TmCu2Ge2 [I4/mmm], (103) surface, slab: large by BEEF-vdW, on RPBE's structures → H2O adsorption energy (BEEF-vdW) -0.67 eV, NH3 adsorption energy (BEEF-vdW) -0.93 eV, BEEF-vdW adsorption energy of H2O relative to that of NH3 0.256 eV
Ba19In9N9(1 1 -1) [No. 12] by r2SCAN+rVV10 → surface energy per unit area 0.53 J/m2
Cu2AlBSe4 [No. 82] by the study of doping limits (r2SCAN, against HSE06's band edges) → EC − EF at the n-type doping limit 1.796 eV, EF − EV at the p-type doping limit -0.42 eV
calcium tungstate [No. 88] by r2SCAN → high-frequency dielectric constant ε∞ (r2SCAN) 3.62; vs experiment: electronic permittivity = 3.65 (scheelite, in the basal plane)
In2GeSe [No. 122] by HSE06 → calculated band gap 0.49 eV
ordered In0.2Ga0.8Sb [No. 160] by r2SCAN+rVV10 → formation enthalpy -0.19 eV per atom
Ba3Y2O6 [No. 139] by r2SCAN+rVV10 → formation enthalpy -3.30 eV per atom
KGe26Te27 [Fm-3m], no spin by HSEsol → calculated band gap 0.00 eV